Calculated properties

ordered Sn0.1875Ge0.75Si0.0625 (R3m, rhombohedral), under biaxial strain of +1.6% in the (0001) plane, other dimensions fixed | SevenNet-l3i5 (machine-learned potential) | energy relative to the unstrained structure: 4.893 meV per atom | average in-plane stress (tensile positive): 1.846 GPa
CsBiSSe (R3m, rhombohedral), -0.8% equibiaxial strain in (0001) | PBEsol | energy relative to the unstrained structure: 0.807 meV per atom | average in-plane stress (tensile positive): -0.522 GPa
Zr3GeO8 (I-42m, tetragonal), under uniaxial strain of -0.8% in the [001] direction | PBEsol | energy relative to the unstrained structure: 0.719 meV per atom | applied uniaxial stress (σ > 0 for tension): -2.453 GPa
Cs2RbRhO6 (Fm-3m, cubic), +1% equibiaxial strain in (001) | r²SCAN | energy relative to the unstrained structure: 0.892 meV per atom | average in-plane stress (tensile positive): 0.883 GPa
cubic LaAlO3 (Pm-3m), +2% biaxial strain in the (001) plane, other dimensions held | SevenNet-0 (machine-learned potential) | energy relative to the unstrained structure: 11.44 meV per atom | average in-plane stress (tensile positive): 7.917 GPa
Mg7MnO8 (P4/mmm, tetragonal), under uniaxial strain of -0.5% in the [110] direction | MACE-MPA-0+D3(BJ) (machine-learned potential) | energy relative to the unstrained structure: 0.199 meV per atom | applied uniaxial stress (σ > 0 for tension): -1.329 GPa
half-Heusler ErNiSb (F-43m, cubic), under biaxial strain of +2% in the (110) plane, other dimensions fixed | MACE-MPA-0 (machine-learned potential) | energy relative to the unstrained structure: 11.57 meV per atom | average in-plane stress (tensile positive): 4.181 GPa
Sc2Hg3Sb4 (P-43m), +3.6% uniaxial strain along [110], other dimensions held | PET-MAD-S 1.6 (machine-learned potential) | energy relative to the unstrained structure: 9.122 meV per atom | applied uniaxial stress (σ > 0 for tension): 2.398 GPa
In3AuAl3Ge2 (P-62m), +1.2% biaxial strain in the (10-10) plane | HSE06 (remark: doubtful) | energy relative to the unstrained structure: 2.219 meV per atom
Hf4CoP (P4/mcc, tetragonal), under uniaxial strain of -0.75% in the [001] direction | PBEsol (remark: doubtful) | energy relative to the unstrained structure: 0.604 meV per atom
PdPt4 (C2/m, monoclinic), uniaxially strained by +1% along [010], zero transverse strain | EAM (force field) | energy relative to the unstrained structure: 1.748 meV per atom | applied uniaxial stress (σ > 0 for tension): 3.614 GPa
omega-phase titanium, uniaxially strained by +1% along [0001], zero transverse strain | PET-OMat-S (machine-learned potential) | energy relative to the unstrained structure: 1.477 meV per atom | applied uniaxial stress (σ > 0 for tension): 2.716 GPa